DFT results

According to r2SCAN meta-GGA, La2Co4SiGeN2 [Amm2] has an average distance from Si to its 6 nearest neighbors of 2.374 angstrom.
At the GGA-PBEsol level, the monoclinic Y3FeAg (010) surface [No. 11] (film thickness 3.8 Å) shows a near-Fermi-level density of states (DOS, window half-width ≈ 0.2 eV) of 0.828 states/eV per atom.
According to HSE06 hybrid DFT, triclinic NaPSe3 [No. 2] has a calculated Eg (direct) of 2.440 eV.
At the HSE06 hybrid DFT level, monoclinic In2ZrTe3 [No. 12] (remark: doubtful: it includes the strain energy of another functional's geometry) shows an enthalpy of formation of -0.6 eV per atom.
At the AM05 level, the tetragonal Sc2Zn2Al (100) surface [No. 127] (film thickness 10.1 Å) (remark: doubtful: it includes the strain energy of another functional's geometry) shows a γ_surf of 1.7 J/m2.
According to GGA-PBEsol, the monoclinic La3Ni4Ga2 (010) surface [No. 12] (film thickness 6.3 Å) has a work function of 3.2 eV.
According to GGA-PBEsol, scandium incorporated on the tantalum sublattice in cubic TaRhCo4 [No. 216] (1 of 4 replaced) has a near-Fermi-level density of states (DOS, window half-width ≈ 0.4 eV) of 1.311 states/eV per atom, a DOS spin polarization near EF of -55.69 %, a net μ_spin per cell of 23.44 Bohr magnetons and a maximum local spin moment of 1.463 Bohr magnetons.
According to r2SCAN meta-GGA, the tetragonal ordered SrMg0.8Zn0.2 (101) surface [No. 123] (film thickness 11.9 Å) has a calculated Eg of 0.0 eV.
According to HSE06 hybrid DFT, monoclinic Mg2Cd5ZnS8 [No. 8] has a calculated largest gap near EF of 2.771 eV and a calculated HOMO-LUMO energy gap ΔEHL of 2.771 eV.
According to GGA-PBEsol, bromine incorporated on the sulfur sublattice (site 1 of 3) in orthorhombic HfSnS3Se [No. 44] (1 of 12 replaced) has a substitution energy of -0.8 eV.
At the r2SCAN meta-GGA level, monoclinic Y6AsBi2Sb3 [No. 5] shows a mass density of 6.511 g cm⁻³, a mean nearest-neighbour distance of 3.029 angstrom, an a of 7.578 angstrom, a unit cell dimension b of 13.12 angstrom, a lattice parameter c of 7.574 angstrom and a lattice parameter β (conventional cell) of 109.5 deg.
At the GGA-PBEsol level, the orthorhombic VTiSi4 (110) surface [No. 22] (film thickness 8.1 Å) shows a γ_surf of 2.6 J/m2.
According to DD-r2SCANH, a neutral vacant zirconium site (site 2 of 2) in monoclinic MgZrTiO5 [No. 8] (48 atoms per supercell) has a calculated HOMO-LUMO energy gap ΔEHL of 3.526 eV, a net μ_spin per cell of 4 Bohr magnetons and a maximum local spin moment of 0.776 Bohr magnetons.
According to r2SCAN+rVV10, tetragonal CuHg2BS4 [No. 82] has an electron effective mass of 0.11 m_0.
At the r2SCAN meta-GGA level, the trigonal Rb2LiCrBr6 (10-10) surface [No. 164] (film thickness 18.9 Å) shows a calculated Eg of 2.2 eV.
According to DFT-LDA, the orthorhombic Ba2IrO3 (010) surface [No. 71] (film thickness 8.0 Å) has a work function of 2.4 eV.